DFT results

Crystal, Space group, System, Method, Density of electronic states g(E) within roughly 0.4 eV on either side of the Fermi level [states/eV per atom]
Sc₄IrCo₂, "R3̄m, No. 166", "neutral antisite cobalt on the iridium sublattice (Co_{Ir}), 28-atom simulation cell", DFT (r2SCAN), 0.645
TiV₃In₂, "Amm2, No. 38", -, rSCAN, 1.038